trigonal intermetallic SrMn<sub>2</sub>Bi<sub>2</sub> in P-3m1
functional: LDA
remark: not the ground state
density of states within about 0.2 eV of the Fermi energy: 1.119 states/eV per atom
spin polarization P close to the Fermi level: -57.60 %
maximum site-projected spin moment: 3.955 Bohr magnetons